Calculated properties

- Ni$_{2}$Pt$_{5}$Co$_{2}$Fe in P4/mmm, #123: r2SCAN c$_{13}$ 173.9 GPa, c$_{33}$ 316.2 GPa, c$_{44}$ 119.6 GPa, maximum spin magnetic moment on a single atom 3.263 μB, Poisson's ratio (Voigt–Reuss–Hill average) 0.309, polycrystalline longitudinal sound velocity 4.816 km s⁻¹
- PtTi$_{2}$Si$_{2}$ in P4/mbm, #127, (100) facet, 15.4 Å thick film: r2SCAN+SOC WF 3.9 eV
- Ca$_{3}$BPO$_{3}$ in P6$_{3}$/mmc, #194, As atom occupying a P lattice site, 1-in-6 replacement: r2SCAN computed maximum gap around the Fermi energy 2.958 eV, computed HOMO-LUMO gap 2.958 eV
- NiMgO$_{3}$ in Pnma, #62, (001) facet, 7.3 Å thick film: PBEsol γ$_{surf}$ 1.5 J m⁻²
- CdInSbS in R3m, Ag substituting for Cd, 1 in 7: HSE06 (remark: doubtful: it includes the strain energy of another functional's geometry) ΔE$_{sub}$ 1.0 eV
- Al$_{3}$NiCo$_{4}$ in R3m, #160, (11-20) facet, 3.9 Å thick film: PET-OMat-S (machine-learned potential) γ$_{surf}$ 1.8 J m⁻²
- Sn$_{2}$Pd$_{2}$Ba in P4/nmm, #129, (100) facet, 4.7 Å thick film: PBEsol N(E) within ~0.2 eV of E$_{F}$ 0.629 states/eV per atom
- CdTl$_{3}$Sb in P2$_{1}$/m, #11: PBEsol (remark: doubtful: the k-mesh, or the interpolation on it, may be too coarse) mean nearest-neighbour (NN) spacing 3.194 Å, a 5.297 Å, b 5.076 Å, c 10.44 Å, interaxial angle β in the conventional cell 104.1 deg
- Ga$_{4}$CuAu$_{3}$Sr$_{2}$ in C222, #21, Sn atom occupying a Ga lattice site (site 1 of 3), 1-in-12 replacement: N12 N(E) within ~0.4 eV of E$_{F}$ 0.438 states/eV per atom
- Sn$_{4}$AuPd$_{2}$ in R-3m, #166: vdW-DF-cx computed energy gap 0.0 eV
- La2Pd4P3 in I-4m2, (100) surface, 4.2 Å film: r2SCAN+SOC WF 3.9 eV
- Pd6ZnBi in P4/mmm, neutral Zn vacancy, 32-atom cell, from the pure elements: SevenNet-0 (machine-learned potential) formation energy 2.6 eV
- Au$_{3}$PtSc$_{4}$ in Pmmm, #47, neutral Au antisite on the Sc site (next to 8 Au), relative to the pure elements, supercell of 32 atoms: HSE06 (remark: doubtful: it includes the strain energy of another functional's geometry) formation energy 0.6 eV
- AlAuSc in P-62c, #190, Zn atom occupying an Au lattice site (next to 6 Al and 3 Sc), 1-in-12 replacement: HSEsol N(E) within ~0.4 eV of E$_{F}$ 0.300 states/eV per atom
- iron(II) sulfate (FeSO$_{4}$) in Pmn2$_{1}$, #31, neutral vacancy on the O sublattice (site 2 of 3), 24 atoms per supercell: r2SCANh (remark: not the ground state) computed maximum gap around the Fermi energy 2.695 eV, computed HOMO-LUMO gap 2.695 eV, cell spin magnetic moment 16 μB, maximum spin magnetic moment on a single atom 3.636 μB
- Pb$_{2}$SBr$_{2}$ in Cmcm, #63, ultrathin sheet, 1L: mBEEF (remark: doubtful: it includes the strain energy of another functional's geometry) ΔE$_{f}$ -0.8 eV atom⁻¹
- InZn$_{3}$Ag$_{3}$ in P6$_{3}$/m, #176, (0001) facet, 7.0 Å thick film: r2SCAN γ$_{surf}$ 0.8 J m⁻²
- Pd$_{2}$Hf$_{2}$Te$_{7}$Cl in Cm, #8, two widely spaced dopants: optB88-vdW (remark: doubtful: it includes the strain energy of another functional's geometry) pair interaction energy (negative = attractive) -0.452 eV
- ordered BaCd$_{0.5}$Zn$_{0.5}$OS in P3m1, #156, (11-20) facet, 8.2 Å thick film: r2SCAN valence band maximum below the vacuum level 4.6 eV
- In$_{2}$ZnAg$_{4}$ in C2/m, #12, (100) facet, 5.8 Å thick film: HSE06 WF 4.1 eV
- Ta5NbC3 in P3m1, Mo substituting for Ta (site 4 of 5), 1 in 20: PET-MAD-S 1.6 (machine-learned potential) ΔE$_{sub}$ 0.9 eV
- PbSn$_{3}$Li$_{2}$Cl$_{10}$ in P1, #1: PBEsol (remark: doubtful) hole conductivity effective mass (directional harmonic mean) 1.124 m_0
- GaCsP in Immm, #71, (100) facet, 5.8 Å thick film: r2SCAN mean nearest-neighbour (NN) spacing 2.687 Å, slab thickness between the outermost nuclei 4.699 Å, smallest interatomic separation 2.169 Å
- Ni$_{4}$Pt$_{2}$FeMn in Pmm2, #25, Pb atom occupying a Pt lattice site (next to 4 Mn, 6 Ni and 2 Pt), 1-in-8 replacement: r2SCAN N(E) within ~0.4 eV of E$_{F}$ 0.484 states/eV per atom, spin polarisation in the vicinity of the Fermi level -37.74 %, maximum spin magnetic moment on a single atom 3.924 μB